DFT results

formula & symmetry & theory & result \\
\hline
Cu3Au2Zn8 & Cmmm & DFT-r2SCAN & g(EF) 0.29 per eV per atom \\
TlAl3S5 & C2/m & r2SCAN shifted to the HSE06 gap & n(589 nm) at 11° from c 2.67; refractive index along the b axis at 589 nm 2.68; refractive index at 589 nm in a direction 20° from the a axis 2.72 \\
LiSrYS3 & No. 12 & DFT-r2SCAN & modulus of the strontium nuclear quadrupole coupling e²Qq/h 24.2 MHz; highest pure quadrupole resonance frequency of strontium 4.03 MHz; zz component of the Y electric-field-gradient tensor in its principal axis system -1.01 ×10²¹ V/m²; (Vxx − Vyy)/Vzz at the Y site 0.28 \\
Zr2Mn3Ni4 & C2/m & DFT-r2SCAN & ρλ along the worst axis 35.1 ×10⁻¹⁶ Ω m² \\
Nb3V3Rh2 & No. 25 & DFT-r2SCAN & dNN(Nb–V) 2.44 Å; nearest-neighbour V–V distance 2.45 Å; nearest-neighbour Nb–Nb distance 2.49 Å; dNN(V–Rh) 2.73 Å; dNN(Nb–Rh) 2.75 Å \\
Y3Te2S2 & C2/m & r2SCAN+rVV10 & interband ε2 at 3 eV 4.9; interband ε2 at 5 eV 7.1 \\
YHgTl & No. 164 & DFT-r2SCAN & zz component of the Y electric-field-gradient tensor in its principal axis system -1.87 ×10²¹ V/m²; (Vxx − Vyy)/Vzz at the Y site 0.00; zz component of the Tl electric-field-gradient tensor in its principal axis system 5.27 ×10²¹ V/m²; (Vxx − Vyy)/Vzz at the Tl site 0.00 \\
NiPd6Cu & No. 123 & DFT-r2SCAN & unscreened free-carrier plasma energy ħω_p 5.97 eV; minimum Drude plasma frequency over polarization directions 5.76 eV; energy of the lowest plasmon mode 7.78 eV; LSPR quality factor −ε′/ε″ (λ = 633 nm) 0.86; αs (opaque sample) 26 %; VLT (10 nm film) 23 % \\